Q: What does GGA-PBEsol give for monoclinic Pb3ZnSe3Te (Pm)?
A: The formation energy is -0.36 eV per atom.

Q: What does GGA-PBEsol give for NbSi3C2Ge2 (P-4m2)?
A: The formation energy is 0.11 eV per atom.

Task: estimate the r²SCAN result for tetragonal Zn3N2 (I4/mmm) (remark: doubtful: it includes the strain energy of another functional's geometry).
Answer: formation energy 0.19 eV per atom
Measurements on Zn3N2 (cubic D5_3 type, Ia-3) find a formation enthalpy of -22.2 kJ/mol (298 K).

Q: What does WC give for tetragonal CaAuBi (P4/nmm)?
A: The formation energy is -0.64 eV per atom.

Q: What does GGA-PBEsol give for orthorhombic Sr2AuAl (Amm2)?
A: The formation energy is -0.45 eV per atom.

Q: What does r2SCAN+rVV10 give for monoclinic HfTa2VS8 (P2/m) (remark: doubtful: it includes the strain energy of another functional's geometry)?
A: The formation energy is -1.38 eV per atom.

Task: estimate the GGA-PBEsol result for monoclinic Ir3Co4Ag (Cm).
Answer: formation energy 0.19 eV per atom

Q: What does GGA-PBEsol give for orthorhombic NbIr2Al6 (Fmmm)?
A: The formation energy is -0.52 eV per atom.

Task: estimate the LAK result for rhombohedral Sn2Ge3 (R3m) (remark: doubtful: it includes the strain energy of another functional's geometry).
Answer: formation energy 0.07 eV per atom

Q: What does WC give for orthorhombic BaLaAlO4 (Imma) (remark: doubtful: it includes the strain energy of another functional's geometry)?
A: The formation energy is -2.84 eV per atom.

Task: estimate the GGA-PBEsol result for tetragonal Fe2Pd9Bi (I4/mmm) (I4/mmm-ordered, unlike-pair fraction 56%).
Answer: formation energy -0.11 eV per atom

Task: estimate the MACE-MPA-0 (machine-learned potential) result for monoclinic Cr2W5 (C2/m).
Answer: formation energy 0.06 eV per atom